First-principles data

PBEsol on HSE06 geometries predicts that the point defect Ca(Al) in aluminium nitride (AlN) (charge 0, spin 1/2, about Cs symmetry) has a total spin population on the Al atoms of 0.01 electrons, a total spin population on the Ca atoms of 0.05 electrons and a total spin population on the N atoms of 0.94 electrons.
PBEsol on HSE06 geometries gives a Si(Al)-O(i) pair in corundum (aluminum(III) oxide) (charge 0, spin 1/2, about C1 symmetry) (remark: this charge is never the stable one) a total spin population on the Al atoms of -0.01 electrons, a total spin population on the O atoms of 1.00 electrons and a total spin population on the Si atoms of 0.01 electrons.